1. C<sub>10</sub>H<sub>16</sub>O<sub>3</sub> in P2<sub>1</sub>: r2SCAN+rVV10 C 2p orbital occupancy per atom 2.8, occupied C 2p band center relative to the valence band maximum -4.58 eV, H 1s orbital occupancy per atom 0.7, occupied H 1s band center relative to the valence band maximum -4.61 eV, O 2p orbital occupancy per atom 4.5, occupied O 2p band center relative to the valence band maximum -3.57 eV
2. FeCuGe in P4/nmm: r²SCAN Ge 4p orbital occupancy per atom 3.2, occupied Ge 4p band center relative to the Fermi level -3.73 eV
3. Ga<sub>2</sub>Zn<sub>5</sub>Ag<sub>4</sub> in C2/m: r²SCAN Ga 4p orbital occupancy per atom 2.8, occupied Ga 4p band center relative to the Fermi level -4.04 eV
4. ScRuRhSi2 in I-4m2: r²SCAN Sc 3d orbital occupancy per atom 1.7, occupied Sc 3d band center relative to the Fermi level -2.19 eV, Ru 4d orbital occupancy per atom 7.6, occupied Ru 4d band center relative to the Fermi level -2.75 eV, Rh 4d orbital occupancy per atom 8.4, occupied Rh 4d band center relative to the Fermi level -3.41 eV